We ran PBEsol on Si: silicon with 1 B and 3 O added, and 1 Si removed, in charge state −1, structure 6a2f20 and found that its E − E_start is -1.39 eV. We ran PBEsol on Ge: germanium with 2 C added and 3 Ge removed, structure 0f9d71 and found that its E − E_start is 0.73 eV. We ran PBEsol on C: diamond with 1 N, 2 Si and 1 H added, and 4 C removed, in charge state −1, structure 8fb213 and found that its E − E_start is -0.11 eV. We ran PBEsol on CdTe: CdTe with 1 In and 1 P added, and 1 Cd and 2 Te removed, in charge state −2, structure 7f0e36 and found that its E − E_start is -0.46 eV. When HfO2: the (−111) surface of monoclinic HfO2 with 2 F, 2 N, 1 O and 1 H added, structure 11a48f is calculated with PBEsol, the E − E_start is -0.64 eV. We ran r2SCAN meta-GGA on SiO2: α-quartz with 1 Al, 1 C and 3 H added, and 2 Si removed, in charge state −1, structure e6fc23 and found that its E − E_start is -0.08 eV. We ran r2SCAN meta-GGA on TiN: the TiN(001) surface with 1 Cl, 1 O and 1 Ti added, structure e02017 and found that its E − E_start is -1.43 eV. We ran r2SCAN meta-GGA on Cu: the Cu(100) surface with 1 Cu and 2 Si added, structure 9b3afb and found that its E − E_start is -0.30 eV. When SiC: 4H-SiC with 2 N and 1 H added, and 3 C removed, in charge state +1, structure 9d64c2 is calculated with r2SCAN meta-GGA, the E − E_start is -2.66 eV. When AlN: AlN with 1 C and 2 O added, and 2 N removed, in charge state −2, structure 2c7d47 is calculated with r2SCAN meta-GGA, the E − E_start is -0.62 eV. We ran PBEsol on Al2O3: the α-Al2O3(0001) surface with 1 O and 3 H added, structure 231c74 and found that its E − E_start is -2.88 eV. We ran PBEsol on ZrO2: monoclinic ZrO2 with 2 N and 3 H added, in charge state +1, structure 2ee10f and found that its E − E_start is 0.76 eV. When MoS2: monolayer MoS2 with 1 Cl and 1 H added, and 1 S removed, structure fb4b77 is calculated with PBEsol, the E − E_start is -0.42 eV.